Zr substituting for Cu at the (211) twin boundary in θ-CuAl2 (lowest-energy site, one solute atom per 0.74 nm²) was studied in r2SCAN meta-GGA (remark: a lower, rearranged form isn't counted), where its solute-to-nearest-Al distance for the Zr solute equals 2.73 Å, its solute-to-nearest-Cu distance for the Zr solute equals 3.15 Å and its Voronoi atomic volume of segregated Zr equals 18.1 Å³.